DFT results

Calculations on Al₃Sc (L12, Cu3Au structure type), Σ5 (210)[001] symmetric tilt GB, Sc on Al site (1.12 nm² per antisite atom) with GGA-PBEsol (remark: not checked against measurements) yield a segregation energy from a substitutional site in bulk Al3Sc (negative if bound) (most stable site) of -0.55 eV.